First-principles data

Q: What does TASK give for Sc₂Au₂SeS₃ (Cm)?
A: The calculated band gap is 2.35 eV.

Task: estimate the DFT (PBEsol) result for Ba2BeN2 (I4/mmm) (-0.75% uniaxial strain along [100]) (remark: doubtful).
Answer: mean electronic relative permittivity 6.763 and long-wavelength refractive index (mean over directions) 2.601

Task: estimate the DFT (PBEsol) result for LiTaIrIn (F-43m) (remark: without LO-TO splitting).
Answer: highest zone-center phonon frequency 411 cm-1

Q: What does rev-vdW-DF2 give for AlGa₃InP₅ (R3m)?
A: The hole mass (harmonic mean over directions) is 0.253 m_e.

Q: What does r²SCAN+D3(BJ) give for SnRaLi₂Se₄ (I4̄2m)?
A: The mean electronic relative permittivity is 5.181, the long-wavelength refractive index (mean over directions) is 2.276 and the birefringence (extraordinary less ordinary index) is -0.017.

Q: What does DFT (PBEsol) give for HgZnCuBSe₄ (I4̄)?
A: The lowest optical phonon at the zone centre (negative if imaginary) is 39.72 cm⁻¹.

Q: What does PBEsol+D3(BJ) give for AgAlSe2 (P3m1) (+1.5% uniaxial strain along [1-100])?
A: The energy relative to the unstrained cell is 1.169 meV/atom and the uniaxial stress, positive in tension is 1.258 GPa.

Q: What does DFT (PBEsol) give for CoRuHfSi (F4̄3m)?
A: The volume is 13.7 Å³/atom.

Task: estimate the DFT-LDA result for MoTiN₂ (Pmmn) (remark: doubtful: it includes the strain energy of another functional's geometry).
Answer: formation energy -1.44 eV/atom

Task: estimate the DFT-LDA result for CuZnInSe3 (Cm).
Answer: lowest optical phonon at the zone centre (negative if imaginary) 54.74 cm⁻¹

Task: estimate the DFT (PBEsol) result for Al₂Ga₂AsSb₃ (P3m1).
Answer: elastic Debye temperature 274.6 K

Q: What does r²SCAN+D3(BJ) give for SnTaZrSe₆ (P3m1) (remark: without LO-TO splitting)?
A: The highest zone-center phonon frequency is 276 cm-1.